First-principles data

Formula	Space group	Case	Method	Result	experiment
Zr4Ta2C5	C2/m	-	r2SCAN	density 8.83 g/cm3; signed distance to the hull of all other phases (positive above) -2 meV atom⁻¹; cohesive energy 7.90 eV atom⁻¹; Fermi-level density of states 0.25 per eV per atom	-
LaB2	#191	-	r2SCAN	density 6.42 g/cm3; cohesive energy 5.70 eV atom⁻¹; Fermi-level density of states 0.59 per eV per atom	-
matlockite-type SrClF	#129	-	r2SCAN	density 3.97 g/cm3; signed distance to the hull of all other phases (positive above) -57 meV atom⁻¹; cohesive energy 4.93 eV atom⁻¹	-
KAg2PS4	I-42m	-	r2SCAN	density 3.79 g/cm3; signed distance to the hull of all other phases (positive above) -26 meV atom⁻¹; cohesive energy 3.32 eV atom⁻¹	-
Th4Sb3	#220	-	r2SCAN+rVV10	density 10.06 g/cm3; signed distance to the hull of all other phases (positive above) 56 meV atom⁻¹; cohesive energy 5.72 eV atom⁻¹; Fermi-level density of states 0.84 per eV per atom	-
RbAlSiO4	#173	-	r2SCAN+rVV10	density 3.26 g/cm3; signed distance to the hull of all other phases (positive above) -44 meV atom⁻¹; cohesive energy 6.03 eV atom⁻¹	RbAlSiO4 (Pna21): density 3.14 g/cm³
Ruddlesden-Popper Sr3Cr2O7	I4/mmm	-	r2SCAN+U	density 5.41 g/cm3; signed distance to the hull of all other phases (positive above) 14 meV atom⁻¹	-
Hf2VTe2	#139	no spin	r2SCAN+rVV10	density 9.55 g/cm3; cohesive energy 5.24 eV atom⁻¹; Fermi-level density of states 0.565 per eV per atom	-
La2NiCoO6	#14	-	r2SCAN+U	density 7.11 g/cm3; signed distance to the hull of all other phases (positive above) -12 meV atom⁻¹	-
GdNiAs	F-43m	-	r2SCAN	density 8.46 g/cm3; signed distance to the hull of all other phases (positive above) 178 meV atom⁻¹; cohesive energy 4.83 eV atom⁻¹	-
Th(SO4)F2	#15	-	r2SCAN	density 4.56 g/cm3; signed distance to the hull of all other phases (positive above) 7 meV atom⁻¹; cohesive energy 5.65 eV atom⁻¹	-
RuVF6	P-1	-	r2SCAN+U	density 4.47 g/cm3	-